Calculated properties

AuTaTi in P4/nmm, No. 129 was studied in r²SCAN, where its unscreened plasma frequency equals 4.40 eV, its Fermi velocity vF (rms) equals 3.86 ×10⁵ m/s, its interconnect figure of merit ρλ equals 10.1 ×10⁻¹⁶ Ω m², its min. plasma freq. equals 3.41 eV, its maximum plasma energy ħω_p equals 4.81 eV and its resistivity scaling figure of merit ρλ for the best axis equals 8.31 ×10⁻¹⁶ Ω m².
Within r²SCAN, RhCr in C2/m, No. 12 is found to have an unscreened plasma frequency of 4.08 eV, a Fermi velocity vF (rms) of 3.44 ×10⁵ m/s, an interconnect figure of merit ρλ of 11.1 ×10⁻¹⁶ Ω m², a min. plasma freq. of 2.97 eV, a maximum plasma energy ħω_p of 4.55 eV and a resistivity scaling figure of merit ρλ for the best axis of 9.28 ×10⁻¹⁶ Ω m².
IrB3 in P-6m2, No. 187 was studied in r²SCAN, where its unscreened plasma frequency equals 7.11 eV, its Fermi velocity vF (rms) equals 6.81 ×10⁵ m/s, its interconnect figure of merit ρλ equals 6.95 ×10⁻¹⁶ Ω m², its min. plasma freq. equals 5.24 eV, its maximum plasma energy ħω_p equals 9.84 eV and its resistivity scaling figure of merit ρλ for the best axis equals 3.89 ×10⁻¹⁶ Ω m².
Hf2ZrMn in P4/mmm was studied in r²SCAN, where its unscreened plasma frequency equals 3.43 eV, its Fermi velocity vF (rms) equals 3.07 ×10⁵ m/s, its interconnect figure of merit ρλ equals 13.9 ×10⁻¹⁶ Ω m², its min. plasma freq. equals 2.17 eV, its maximum plasma energy ħω_p equals 3.91 eV and its resistivity scaling figure of merit ρλ for the best axis equals 10.7 ×10⁻¹⁶ Ω m².